Computed values

At the r2SCAN ΔSCF on r2SCAN+rVV10 geometries level, an O atom (bonded to H and C, and to Hf of the surface; donating an H bond to O) of intact adsorbed iPrOH on monoclinic HfO2(001) after fluorination, with 7.6 F atoms/nm² in bridge sites (at a coverage of 0.95/nm²) (remark: its lab check passed, but had no case like this; one of several forms of this termination; the surface is metastable, as it has a lower form) shows an O 1s core ionization energy (relative to the vacuum level of the surface with no adsorbate, calibrated using one experimental peak) of 538.87 eV, an O 1s chemical shift referenced to the substrate's own O 1s line of 2.43 eV, an initial-state contribution to the O 1s core-level shift relative to the substrate peak of 1.11 eV and a ΔBE_final(O 1s) vs. substrate peak of 1.32 eV. At the r2SCAN ΔSCF on r2SCAN+rVV10 geometries level, an O atom (in O2; bonded to O, and to Si of the surface) of reacted O2 (turned into CH3O2 (with CH3 from the slab, on Si)) on a-SiO2 carrying 2.1 trimethylsilyloxy groups and 2.1 OH per square nanometre (at a coverage of 0.69/nm²) (remark: its lab check passed, but had no case like this; one small patch, and a learned potential made the glass; the surface is metastable, as it has a lower form; other products may be lower) shows an O 1s core ionization energy (relative to the vacuum level of the surface with no adsorbate, calibrated using one experimental peak) of 537.64 eV, an O 1s chemical shift referenced to the substrate's own O 1s line of 0.05 eV, an initial-state contribution to the O 1s core-level shift relative to the substrate peak of 0.31 eV and a ΔBE_final(O 1s) vs. substrate peak of -0.26 eV.